crystal & space group & system & theory & electron Schottky barrier at the Al(001) contact from r2SCAN+rVV10 with HSE06 band edges [eV] & r2SCAN+rVV10 Schottky barrier (E$_{F}$ − E$_{VBM}$) against Al(001) using HSE06 band edges [eV] \\
\hline
Ca2HfSnO6 & P21/c & partner: Al(001) & r²SCAN+rVV10 with HSE06's edges & 2.27 & 3.93 \\